Simulation summary

Calculations on neutral interstitial hydrogen in Ca$_{2}$Rh$_{3}$CuSb$_{4}$ (P$\bar{4}$m2, tetragonal) (pure-element reservoirs, 30-atom supercell) with rev-vdW-DF2 (remark: doubtful: it includes the strain energy of another functional's geometry) yield a formation enthalpy of 0.05 eV.

Calculations on a neutral vacant strontium site (site 2 of 3) in ordered Sr$_{0.75}$Ca$_{0.25}$Ag (P4/mmm, tetragonal) (pure-element reservoirs, 32-atom supercell) with r²SCAN+SOC yield a formation enthalpy of 1.49 eV.

With MS-PBEl, we obtain for a neutral vacant zinc site in Y$_{3}$PdZn$_{3}$Si$_{2}$ (P31m, trigonal) (pure-element reservoirs, 27-atom supercell) (remark: doubtful: it includes the strain energy of another functional's geometry) a formation enthalpy of 1.66 eV.

Calculations on a neutral vacant palladium site (12-fold site) in YPd$_{5}$Sn (P4/mmm, tetragonal) (pure-element reservoirs, 28-atom supercell) with HSE (remark: doubtful: it includes the strain energy of another functional's geometry) yield a formation enthalpy of 2.05 eV.

Calculations on a neutral vacant selenium site (site 2 of 4) in CrPSe$_{4}$ (P$\bar{1}$, triclinic) (pure-element reservoirs, 36-atom supercell) with HSE (remark: doubtful: it includes the strain energy of another functional's geometry) yield a formation enthalpy of 0.82 eV.

With GGA-PBEsol, we obtain for a neutral lanthanum interstitial in LaZnSi (I$\bar{4}$m2, tetragonal) (pure-element reservoirs, 30-atom supercell) a formation enthalpy of 2.79 eV.

With PBEsol+D3, we obtain for a neutral Te vacancy (next to 4 Zn) in MgZn2Se2Te (P3m1) (48-atom cell, from the pure elements) (remark: doubtful: it includes the strain energy of another functional's geometry) a formation enthalpy of 3.78 eV.

With SevenNet-0 (machine-learned potential), we obtain for a neutral B-on-Be antisite in BaBe2ZnB2O6F2 (P-3) (42-atom cell, from the pure elements) a formation enthalpy of 2.30 eV.

Calculations on a neutral vacant hafnium site in HfTiSe$_{3}$Te (Pm, monoclinic) (pure-element reservoirs, 24-atom supercell) with r²SCAN (remark: doubtful: it includes the strain energy of another functional's geometry) yield a formation enthalpy of 6.04 eV.

With GGA-PBEsol, we obtain for a neutral phosphorus-on-indium antisite defect (site 2 of 3) in InAlPSb (Pmm2, orthorhombic) (pure-element reservoirs, 24-atom supercell) a formation enthalpy of 1.70 eV.

With r²SCAN+rVV10, we obtain for a neutral vacant yttrium site (16-fold site) in Y$_{3}$Fe$_{2}$Co$_{6}$Ni (C2/m, monoclinic) (pure-element reservoirs, 36-atom supercell) (remark: doubtful: it includes the strain energy of another functional's geometry) a formation enthalpy of 1.93 eV.

With r²SCAN-L, we obtain for a neutral carbon interstitial in ScTi$_{2}$InC (P4/mmm, tetragonal) (pure-element reservoirs, 30-atom supercell) (remark: doubtful: it includes the strain energy of another functional's geometry) a formation enthalpy of -0.59 eV.

With r²SCAN, we obtain for a neutral vacant oxygen site (site 1 of 3) in Ni$_{3}$Se$_{4}$O$_{10}$Cl$_{2}$ (C2/m, monoclinic) (pure-element reservoirs, 38-atom supercell) (remark: not the ground state) a formation enthalpy of 1.50 eV.

Calculations on a neutral vacant sulfur site in Ti$_{6}$CoS$_{2}$ (P31m, trigonal) (pure-element reservoirs, 27-atom supercell) with HSE (remark: doubtful: it includes the strain energy of another functional's geometry) yield a formation enthalpy of 5.40 eV.

With HSE, we obtain for a neutral vacant copper site in K$_{4}$AuCuAs$_{2}$ (C2/m, monoclinic) (pure-element reservoirs, 32-atom supercell) (remark: doubtful: it includes the strain energy of another functional's geometry) a formation enthalpy of 1.36 eV.

With HSE, we obtain for a neutral vacant titanium site in HfTi$_{2}$Si$_{2}$ (P4/mbm, tetragonal) (pure-element reservoirs, 30-atom supercell) (remark: doubtful: it includes the strain energy of another functional's geometry) a formation enthalpy of 3.91 eV.